formula	symmetry	system	theory	result
UPt	Cmcm, #63	(001)-plane biaxial strain: +1.2%	DFT-LDA	mean density of states in a window of roughly ±0.2 eV centred on E_F 2.492 states/eV per atom; mean Fermi speed 1.230 10⁵ m/s; DOS spin polarization near E_F 16.00 %
LaPtAu₂	C2/c, #15	-	vdW-DF3-opt1	mean density of states in a window of roughly ±0.2 eV centred on E_F 0.427 states/eV per atom